An In atom (neighbours O at 2.09, 2.16, 2.19 and 2.27 Å; H at 1.79 Å; nearest metal Ga at 2.99 Å; 1.79 Å from the defect) at an O vacancy holding two H (charge 0; as two H on metals; the missing O was bonded to 2 In, 1 Ga and 1 Zn; nearest metals In at 2.0 Å, Ga at 2.3 Å, In at 2.5 Å, Zn at 2.5 Å and Zn at 3.4 Å) in low-density amorphous InGaZnO4 (4.75 g/cm³) was studied in LAK ΔSCF on r2SCAN geometries (remark: not checked against measurements; a learned potential made the glass), where its In 3d core-level shift (CLS) from the mean In binding energy in the pristine film equals 0.29 eV.